Simulation summary

r²SCAN + Boltzmann transport with a constant mean free path run on perovskite Ti3AlC, r2SCAN structure (remark: this method missed its lab check; the lattice has imaginary phonons at 295 K in one or more functionals) finished: apparent carrier density from the size of the mean Hall coefficient at 295 K = 2.85 ×10²² cm⁻³, Hall mobility at 295 K per nm of mean free path = 1.34 cm²/(V s)